Computed values

Crystal	Case	Theory	Remark	Result
clean (100)-oriented TiN surface	reaction [C6H6N]* + MoOF4 → F* + [C6H6N]MoOF3* at a full inhibitor layer of aniline (bound by aniline → C6H6N* + ½ H2; 4.5 per nm²), 1.78 nm² supercell, gas pressure 10 Pa	transition-state theory on optB88-vdW//r²SCAN+rVV10	not checked against measurements; from a constrained structure, not a true saddle; the adsorbed precursor is ionized, so this holds only at about one per cell; the top may be a constrained point on the way into the layer; with estimated vibrations	decadic logarithm of the rate coefficient in s⁻¹ for reaction out of the adsorbed state at 400 °C 0.3
polar orthorhombic (Pca21) HfO2 with Mn on 3.12% of the cation sites and compensating vacancies on 1.56% of the O sites	stress-free, one quasi-random Hf31MnO63 cell, uniform polarization reversal with the polar and spacer layers swapping roles	LDA	not checked against measurements; another path to the same state is lower	barrier height for polarization switching 140.8 meV per formula unit
a free-standing (101) film of 8 cation layers cut from polar orthorhombic (Pca21) HfO2	polar axis c, with 1 × (3 O replaced by 2 N) on each face per 36 Å² cell, faces named by its polarization as cut	r²SCAN+rVV10	not checked against measurements; the film left that phase as it relaxed, and what it became depends on the search; the k-mesh can miss a band edge	ionization energy (IE) of the surface toward which the polarization points 5.40 eV; ionisation energy at the polarisation's negative face 5.39 eV; depth of the conduction band minimum below the vacuum level of the positive polar face 1.38 eV; electron affinity (EA) on the face with negative polarisation charge 1.37 eV; theoretical band-gap energy (counting any surface states) 4.01 eV
gaseous Al(OH)3	name: trihydroxoaluminium	B2GP-PLYP-D3(BJ)//ωB97X-D3(BJ)	not checked against measurements	VIE 12.15 eV; AIE 11.01 eV
Si(111):H with one H per top Si	etch step Cl2(g) → Cl (on a further Si) + Cl (on a further Si), with the surface's Si-Si and Si-Si parted (the first reaction of Cl2 near the Ge-Si back bond of (*Si)GeCl3), 1.15 nm² slab cell	RPBE//r²SCAN+rVV10	not checked against measurements	ΔE_ads before reaction (negative if bound) 0.27 eV; product energy with respect to the separated reactants -0.11 eV
reaction AlH3(N(CH3)3)* → AlH3* + N(CH3)3* on Al/Ni-terminated NiAl(110) precovered with 4.3 CO per nm²	slab cell with a surface area of 0.94 nm²	harmonic transition-state theory on optB88-vdW//rev-vdW-DF2	the same calculation in rev-vdW-DF2 missed its lab check on clean surfaces' barriers; may be too fast, as any rise to the separated fragments isn't counted	log10 of the forward rate constant in s⁻¹ at 200 °C 4.5; log10 of the forward rate constant in s⁻¹ at 300 °C 6.1; log10 of the forward rate constant in s⁻¹ at 400 °C 7.3; common logarithm of the reaction probability per surface collision from the gas phase at 300 °C, layer blocking not included 0.0
single-layer NbOCl2 with the NbOI2-type structure	at +4% strain along the metal-oxygen chain axis with the other axis held, uniform polarization reversal at fixed lattice	LDA	not checked against measurements	switching barrier 110.24 meV per 8-atom cell
a-Al2O3 functionalized with OH at 7.2 groups/nm²	C atom (bonded to H, N and C; one of 2 alike) of intact adsorbed pyridine, areal coverage of 0.90 per square nanometer	PBEsol ΔSCF on r²SCAN+rVV10 geometries	not checked against measurements; one small patch, and a learned potential made the glass; the surface is metastable, as it has a lower form; less sure, as electrons probably drifted into a level that the hole pulls down	core-level C 1s binding-energy shift (relative to C bonded to H, N and C in gaseous pyridine) 0.11 eV
gaseous Ti(CH3CH(CH3)O)4	-	PBE0-D3(BJ)	-	shortest bond length from the central Ti to a ligand O atom 1.784 Å; longest Ti-O bond length from the central atom to a ligand 1.80 Å; central-atom Ti partial charge, IAO scheme 1.48 e; Q_Bader(Ti), central atom 2.32 e
gas-phase reaction PH2 → PH + H	-	PBE0-D3(BJ)	-	reaction enthalpy for bond cleavage at 298 K 315.6 kJ/mol; reaction entropy at 298 K and 1 bar 98 J/(mol K)
low quartz (silica)	As replacing Si paired with H at an interstitial site, total magnetic moment 0 μB for q = +2 and 1 μB for q = +1	HISS + one-dimensional multiphonon theory with HSE06 coupling	it has rearranged away from the named sites; one charge is never the lowest (negative U); the pair isn't bound at some charges; one vibration describes it poorly; other routes probably dominate; depends on where the coupling is taken; such values missed their lab check badly, and real capture can be far faster	direct multiphonon electron capture cross-section at 300 K, charge state +2 1.9e-18 cm²
SiF3 adsorption complex on clean Cu(111)	undissociated, 1.14 molecules/nm²	r²SCAN+rVV10	-	Bader net charge on the adsorbed molecule or its fragments -0.12 e; adsorbate-induced work function change 0.66 eV; unsigned net spin moment of the adsorbate by Hirshfeld population analysis 0.00 Bohr magnetons